Sc6PdBi2 (P-62m) by r2SCAN → mean atoms-in-molecules (AIM) charge on Sc 1.29 e, mean atoms-in-molecules (AIM) charge on Pd -3.38 e, mean atoms-in-molecules (AIM) charge on Bi -2.17 e
CoNi8Cu2 (C2/m) by r2SCAN → mean atoms-in-molecules (AIM) charge on Co 0.23 e, mean atoms-in-molecules (AIM) charge on Ni -0.03 e, mean atoms-in-molecules (AIM) charge on Cu 0.02 e
ThNI (P4/nmm) by r2SCAN+rVV10 → mean atoms-in-molecules (AIM) charge on Th 2.41 e, mean atoms-in-molecules (AIM) charge on N -1.72 e, mean atoms-in-molecules (AIM) charge on I -0.69 e
C10H18O4Sn2 (P-1) by r2SCAN+rVV10 → mean atoms-in-molecules (AIM) charge on Sn 1.82 e, mean atoms-in-molecules (AIM) charge on H 0.04 e, mean atoms-in-molecules (AIM) charge on C 0.08 e, mean atoms-in-molecules (AIM) charge on O -1.28 e
RbV3O8 (P2_1/m) by r2SCAN → mean atoms-in-molecules (AIM) charge on Rb 0.92 e, mean atoms-in-molecules (AIM) charge on V 2.29 e, mean atoms-in-molecules (AIM) charge on O -0.97 e
Sc2Ru5AlB2 (P4/mbm) by r2SCAN → mean atoms-in-molecules (AIM) charge on Sc 1.59 e, mean atoms-in-molecules (AIM) charge on Ru -0.86 e, mean atoms-in-molecules (AIM) charge on Al 1.77 e, mean atoms-in-molecules (AIM) charge on B -0.33 e
frolovite (Ca[B(OH)4]2) by r2SCAN+rVV10 → mean atoms-in-molecules (AIM) charge on Ca 1.66 e, mean atoms-in-molecules (AIM) charge on H 0.62 e, mean atoms-in-molecules (AIM) charge on B 2.43 e, mean atoms-in-molecules (AIM) charge on O -1.43 e
La2Au7Al12 (P-3) by r2SCAN → mean atoms-in-molecules (AIM) charge on La 1.56 e, mean atoms-in-molecules (AIM) charge on Au -3.27 e, mean atoms-in-molecules (AIM) charge on Al 1.65 e
ScNi6Ga6 (Immm) by r2SCAN → mean atoms-in-molecules (AIM) charge on Sc 1.58 e, mean atoms-in-molecules (AIM) charge on Ni -0.38 e, mean atoms-in-molecules (AIM) charge on Ga 0.12 e
Sc3Zr3In2 (Pmmm) by r2SCAN → mean atoms-in-molecules (AIM) charge on Sc 1.13 e, mean atoms-in-molecules (AIM) charge on Zr 0.11 e, mean atoms-in-molecules (AIM) charge on In -1.87 e
FrCr(SeO4)2 (R-3) by r2SCAN+U → mean atoms-in-molecules (AIM) charge on Fr 0.94 e, mean atoms-in-molecules (AIM) charge on Cr 1.99 e, mean atoms-in-molecules (AIM) charge on Se 3.00 e, mean atoms-in-molecules (AIM) charge on O -1.11 e
MgNiGa (Imma) by r2SCAN → mean atoms-in-molecules (AIM) charge on Mg 1.58 e, mean atoms-in-molecules (AIM) charge on Ni -0.96 e, mean atoms-in-molecules (AIM) charge on Ga -0.62 e